DFT results

LAK on r2SCAN geometries predicts that an In atom (with a share of the trapped electrons; neighbours O at 2.07, 2.17 and 2.19 Å; nearest metal Ga at 2.66 Å; 1.62 Å from the defect) at an O vacancy (charge 0; the missing O was bonded to 1 In, 1 Ga and 1 Zn; nearest metals In at 1.6 Å, Ga at 1.7 Å, Zn at 2.2 Å, Zn at 3.0 Å and Ga at 3.6 Å) in amorphous InGaZnO4 (remark: such values missed their lab check, which had only other elements; a learned potential made the glass) has a quadrupole coupling C_Q of ¹¹⁵In of 304 MHz and a field-gradient asymmetry η of 0.58.